| Formula | Symmetry | Functional | Result |
|---|---|---|---|
| BaRuZn₃ | Imma, #74 | r²SCAN | ρ × λ (worst axis) 36.2 ×10⁻¹⁶ Ω m² |
| Pd2CuGa6 | P-3m1 | r²SCAN | ρ × λ (worst axis) 14.4 ×10⁻¹⁶ Ω m² |
| YMg2P2 | P-3m1 | r²SCAN | ρ × λ (worst axis) 516 ×10⁻¹⁶ Ω m² |
| AlCu₅ | Cmmm, #65 | r²SCAN | ρ × λ (worst axis) 8.71 ×10⁻¹⁶ Ω m² |
| GaGe₃Sr₂ | Cm, #8 | r²SCAN | ρ × λ (worst axis) 35.1 ×10⁻¹⁶ Ω m² |
| Au₃Pd₄Pt₂ | C2/m, #12 | r²SCAN | ρ × λ (worst axis) 14.0 ×10⁻¹⁶ Ω m² |
| Nb6ZnIn | Cmmm | r²SCAN | ρ × λ (worst axis) 16.8 ×10⁻¹⁶ Ω m² |
| MnS₂ (manganese disulfide) | Pnnm, #58 | r²SCAN | ρ × λ (worst axis) 41.9 ×10⁻¹⁶ Ω m²; transport spin polarisation 93 % |
| AsLaNRh | P4/nmm, #129 | r²SCAN | ρ × λ (worst axis) 43.4 ×10⁻¹⁶ Ω m²; transport spin polarisation 16 % |
| Al₄Ba₂Ga₃In | P-4m2, #115 | r²SCAN | ρ × λ (worst axis) 118 ×10⁻¹⁶ Ω m² |
| Au₄CuMgZn₂ | R-3m, #166 | r²SCAN | ρ × λ (worst axis) 12.7 ×10⁻¹⁶ Ω m² |
| Pt4B | Ccce | r²SCAN | ρ × λ (worst axis) 10.7 ×10⁻¹⁶ Ω m² |
| Sc2Cu3Ag | P4mm | r²SCAN | ρ × λ (worst axis) 21.8 ×10⁻¹⁶ Ω m² |
| Nb₁₄PdPt | Cmmm, #65 | r²SCAN | ρ × λ (worst axis) 13.9 ×10⁻¹⁶ Ω m² |
| NbNi2Pt2 | C2/c | r²SCAN | ρ × λ (worst axis) 19.3 ×10⁻¹⁶ Ω m² |
| CLa₄O₂S | P2/m, #10 | r²SCAN | ρ × λ (worst axis) 22.1 ×10⁻¹⁶ Ω m² |